Relaxed structures from a DFT study of a (101) superlattice of rutile TiO2 and HfO2; 3 and 1 cation planes in turn, stress-free

They can include metastable forms, forms that only their symmetry keeps from distorting, and reference structures, such as a clean host or a free molecule. Many lattices were held, and may come from another functional. Learned potentials proposed many of the starting structures, and made any amorphous part.

A crystal, started in the rutile structure (HfTi3O8), relaxed in PBEsol with the lattice free:
{"group": "Pc", "cell": {"a": 10.148, "b": 4.665, "c": 5.551, "beta": 95.8}, "sites": [["Hf", "2a", 0.2485, 0.2496, 0.2443], ["O", "2a", 0.0649, 0.0467, 0.2304], ["O", "2a", 0.1641, 0.4305, 0.5285], ["O", "2a", 0.3347, 0.0708, 0.9591], ["O", "2a", 0.4343, 0.451, 0.2566], ["O", "2a", 0.5804, 0.0537, 0.7185], ["O", "2a", 0.6766, 0.4455, 0.0118], ["O", "2a", 0.8222, 0.0536, 0.4748], ["O", "2a", 0.9187, 0.4439, 0.7653], ["Ti", "2a", 0.5085, 0.2517, 0.0089], ["Ti", "2a", 0.7489, 0.248, 0.7519], ["Ti", "2a", 0.9913, 0.2424, 0.5123]]}

A crystal, started in the rutile structure (HfTi3O8), relaxed in r2SCAN+rVV10 with the lattice free:
{"group": "P2_1/c", "cell": {"a": 10.167, "b": 4.653, "c": 5.541, "beta": 96.07}, "sites": [["Hf", "2a", 0, 0, 0], ["O", "4e", 0.0851, 0.6784, 0.2146], ["O", "4e", 0.1851, 0.2016, 0.0131], ["O", "4e", 0.3308, 0.696, 0.9756], ["O", "4e", 0.4275, 0.1962, 0.7688], ["Ti", "2d", 0.5, 0, 0.5], ["Ti", "4e", 0.2595, 0.0024, 0.7602]]}

A crystal, started in the rutile structure (HfTi3O8), relaxed in LDA with the lattice free:
{"group": "P2_1/c", "cell": {"a": 10.073, "b": 4.623, "c": 5.495, "beta": 95.94}, "sites": [["Hf", "2a", 0, 0, 0], ["O", "4e", 0.0854, 0.6776, 0.2136], ["O", "4e", 0.1856, 0.2017, 0.0138], ["O", "4e", 0.3306, 0.6956, 0.9756], ["O", "4e", 0.4279, 0.1966, 0.7691], ["Ti", "2d", 0.5, 0, 0.5], ["Ti", "4e", 0.2597, 0.0029, 0.7577]]}
